Relaxed structures from a DFT study of Sc on Al's site next to Zr on Al's site in AlN (P63mc)

They can include metastable forms, forms that only their symmetry keeps from distorting, and reference structures, such as a clean host or a free molecule. Many lattices were held, and may come from another functional. Learned potentials proposed many of the starting structures, and made any amorphous part.

A supercell with the defect (78 Al, 80 N, 1 Sc and 1 Zr atoms, net moment 1 μB), relaxed in HSE06:
160
Lattice="-12.4285 0 0 6.2142 -5.3817 9.9579 -1.5536 13.4542 0" pbc="T T T"
Al -9.314 1.822 0.001
Al -6.22 1.794 0.001
Al -10.863 4.461 0.001
Al -7.758 4.489 0.006
Al -4.675 4.475 0.003
Al -9.307 7.16 0.003
Al -6.221 7.176 0
Al -10.823 9.862 0.002
Al -7.77 9.868 0.002
Al -6.222 12.567 0.005
N -7.765 -0.903 1.9
N -4.657 -0.896 1.905
N -1.546 -0.901 1.896
N -9.318 1.8 1.908
N -6.215 1.789 1.904
N -3.106 1.793 1.898
N -0.003 1.799 1.904
N -10.873 4.477 1.903
N -7.763 4.485 1.911
N -4.664 4.479 1.906
N -1.555 4.49 1.895
N -9.315 7.167 1.909
N -6.215 7.176 1.906
N -3.114 7.171 1.897
N 0.003 7.177 1.888
N -10.865 9.857 1.915
N -7.764 9.869 1.904
N -4.664 9.866 1.902
N -1.561 9.844 2.047
N -10.865 -0.88 2.071
Al -10.873 0.923 2.527
Al -7.772 0.891 2.486
Al -4.657 0.896 2.487
Al -1.551 0.899 2.491
Al -9.316 3.59 2.496
Al -6.216 3.58 2.492
Al -3.103 3.586 2.482
Al -0.005 3.59 2.488
Al -10.873 6.271 2.482
Al -7.762 6.275 2.5
Al -4.667 6.273 2.489
Al -1.554 6.28 2.483
Al -3.142 8.947 2.533
Al -9.31 8.967 2.489
Al -6.218 8.97 2.494
Al 0.036 8.953 2.547
Al -10.862 11.652 2.533
Al -7.764 11.662 2.493
Al -4.658 11.661 2.493
Al -1.548 11.676 2.559
N -9.307 -1.802 4.425
N -6.211 -1.791 4.391
N -3.104 -1.793 4.39
N -0.014 -1.792 4.441
N -7.771 0.89 4.386
N -4.653 0.892 4.384
N -1.552 0.896 4.392
N 1.55 0.92 4.421
N -9.319 3.591 4.401
N -6.215 3.579 4.395
N -3.098 3.583 4.376
N -0.005 3.59 4.387
N -7.764 6.276 4.412
N -4.659 6.279 4.387
N -1.551 6.28 4.38
N 1.544 6.276 4.373
N -9.32 8.976 4.381
N -6.214 8.971 4.394
N -3.12 8.963 4.412
N 0.011 8.963 4.425
Al -4.648 4.478 4.95
Al -9.34 7.185 4.947
Al -7.761 -0.899 4.991
Al -4.657 -0.901 4.979
Al -1.561 -0.892 5
Al 1.556 -0.89 4.974
Al -9.318 1.792 4.982
Al -6.211 1.773 4.96
Al -3.104 1.793 4.977
Al -0.006 1.801 4.99
Al -7.765 4.475 4.985
Al -1.555 4.486 4.975
Al 1.545 4.488 4.968
Al -6.203 7.182 4.985
Al -3.1 7.172 4.977
Al -0.001 7.168 4.99
Al -7.771 9.869 4.975
Al -4.663 9.871 4.988
Al -1.558 9.861 4.989
Al 1.563 9.865 5.002
N -4.636 4.473 6.831
N -9.363 7.201 6.824
N -6.226 -3.583 6.867
N -3.098 -3.581 6.875
N -0.002 -3.59 6.887
N 3.1 -3.582 6.893
N -7.768 -0.896 6.888
N -4.656 -0.91 6.877
N -1.556 -0.892 6.892
N 1.551 -0.897 6.88
N -6.206 1.758 6.852
N -3.104 1.789 6.878
N -0.005 1.799 6.887
N 3.106 1.781 6.876
N -7.761 4.464 6.913
N -1.555 4.487 6.874
N 1.539 4.495 6.863
N -6.199 7.18 6.896
N -3.085 7.182 6.858
N -0.005 7.176 6.88
Al -6.159 3.549 7.389
Al 3.066 3.57 7.438
Al -7.813 6.313 7.366
Al -4.615 6.259 7.428
Al -6.215 -1.793 7.472
Al -3.102 -1.795 7.479
Al -0.001 -1.795 7.466
Al 3.101 -1.787 7.468
Al -7.767 0.895 7.464
Al -4.648 0.879 7.463
Al -1.553 0.898 7.478
Al 1.545 0.891 7.465
Al -3.098 3.582 7.474
Al -0.008 3.591 7.471
Al -1.549 6.278 7.472
Al 1.545 6.285 7.464
Al -6.215 9.004 7.465
Al -3.107 8.967 7.468
Al -0.005 8.97 7.471
Al 3.099 8.979 7.465
N -7.972 6.369 9.201
N -4.663 -4.329 9.33
N -6.045 3.461 9.27
N 2.958 3.518 9.323
N -4.479 6.204 9.284
N -1.554 -4.485 9.373
N 1.548 -4.478 9.374
N 4.637 -4.443 9.366
N -6.23 -1.763 9.37
N -3.084 -1.777 9.375
N -0.003 -1.8 9.371
N 3.097 -1.778 9.371
N -4.629 0.855 9.365
N -1.545 0.891 9.375
N 1.529 0.872 9.368
N 4.654 0.911 9.37
N -3.074 3.558 9.374
N -0.028 3.583 9.368
N -1.522 6.276 9.369
N 1.515 6.283 9.366
Al -6.171 1.721 9.947
Zr 4.745 4.484 9.925
Sc -6.199 7.117 9.939
Al 3.026 7.229 9.948
Al -6.225 -3.554 9.954
Al 3.092 -3.566 9.956
Al 4.649 -0.888 9.955
Al 3.065 1.757 9.953
Al 1.497 4.489 9.955
Al -3.058 7.172 9.952
